Ti₂Ni₂SnSb [I4̄2d], T/K = 300 / r2SCAN / median phonon mean free path for heat conduction: 66 nm / median group velocity of heat-carrying phonons: 2.9 km s⁻¹ / median relaxation time τ of the heat carriers: 23 ps